Simulation summary

| crystal | space group | method | atomic volume [Å³ per atom] |
|---|---|---|---|
| YCu3Te3 | Pnnm | r²SCAN | 24.1 |
| Ag4MnGe2S7 | Cc, no. 9 | r²SCAN | 22.1 |
| KTlTe | Pnma | r²SCAN+rVV10 | 36.0 |
| Cs2UCl7 | C2/c, no. 15 | r²SCAN+U | 34.4 |
| TiNiCu2 | F-43m, no. 216 | r²SCAN | 12.3 |
| SrZnGaGe2 | I-4m2, no. 119 | r²SCAN | 21.2 |
| YCu3Zn2 | Cmmm, no. 65 | r²SCAN | 15.3 |
| CsEuZnTe3 | Cmcm | r²SCAN+rVV10 | 36.8 |